DFT results

At the hybrid DFT (HSE06) level, LiAg₃O₂ (Ibam, no. 72) shows an energy of formation of -0.5 eV/atom.
At the DFT (r2SCAN) level, P as a dilute alloying solute in Ti₂GeSi₃ (Pmmn, no. 59) shows a heat of solution of P of -0.38 eV, a heat of solution of P at saturation of 0.70 eV and a change of volume by one atom of P of -3.7 Å³.
According to PET-MAD, on structures that it relaxed and DFT didn't, the (1 0 0) surface plane of Ba₃Nb₄O₁₂ (Im3̄m, no. 229) (remark: on the Ba3O4 side of (100), O next to Ba, H to Ba and O) has a barrier to splitting adsorbed H2O by a learned potential, which relaxed the structures of 0.05 eV and a transition-state energy for splitting H2O by a learned potential, which relaxed the structures of -0.83 eV.
At the DFT (r2SCAN) level, ZrMnGe₂ (P1, no. 1) (spin polarization neglected) shows a density of 7.80 g/cm³, a cohesive energy of 4.51 eV/atom and a states at Fermi level of 0.777 per eV per atom.
At the RPA on RPBE's orbitals, for r2SCAN's lowest face level, CaZrN₂ (R3̄m, no. 166) shows a surface energy by the RPA of 1.19 J/m².
At the DFT (r2SCAN) level, Ca₂ZnAsN (P2₁/m, no. 11) shows a bulk modulus of 65 GPa.
According to r2SCAN+rVV10, a neutral boron monovacancy (V_B) in CsBF₄ (Pnma, no. 62) has a change of the net moment by a vacancy of 1 μB.
At the DFT (r2SCAN) level, the (1 2 3) surface plane of Sc₃Rh₂Ga₉ (Immm, no. 71) shows a surface energy of 1.2 J/m2.
At the an optimally tuned hybrid with spin-orbit coupling level, Al₂SnO₅ (Cmcm, no. 63) shows a calculated band gap of 6.5 eV.
At the hybrid DFT (HSE06) level, PbY₄Ti₃O₁₄ (R3̄m, no. 166) shows a calculated band gap of 4.1 eV.
According to DFT (r2SCAN), Ba₂₄SnNb₁₅O₆₄ (R3m, no. 160) (remark: the magnetic order is undecided) has a largest atomic moment of 0.33 μB, a magnetisation of 0.01 T and a size of the spin polarisation at Fermi level of 91 %.
At the rev-vdW-DF2 level, La₃Zn₁₁ (Immm, no. 71) shows a density of 7.00 g/cm³, an energy above competing phases of 6 meV/atom and a states at Fermi level of 0.56 per eV per atom.